Simulation summary

(010) rhombohedral Cd4HgS3Se2 surface (R3m, #160), 8.4 Å film; r2SCAN; electron affinity: 4.3 eV
Fe2Pt2PdNi3 (P4mm); r2SCAN; density of states within about 0.4 eV of the Fermi level: 0.688 states/eV per atom; spin polarisation near the Fermi level: -55.23 %; largest spin moment on one atom: 3.363 μB
trigonal NaRhS2 (P-3m1, #164); WC (remark: doubtful: it includes the strain energy of another functional's geometry); formation energy: -0.8 eV/atom
HfCoNiIn (F-43m); HSEsol; calculated band gap: 0.0 eV